Calculated properties

Task: estimate the HSE06 on r²SCAN geometries result for an O atom (bonded to 2 In and 2 Zn; 3.88 Å from the defect) at interstitial H (charge -1; as a hydroxyl; nearest metals In at 2.5 Å, In at 2.5 Å, In at 2.8 Å, Zn at 2.8 Å and In at 3.0 Å) in a-InGaZnO₄ model prepared by cooling at 270 K/ps (remark: such values missed their lab check; a learned potential made the glass; metals trap two of the electrons, and in HSE06 such forms are almost never as stable as charge +1).
Answer: quadrupole coupling C_Q of ¹⁷O 3.72 MHz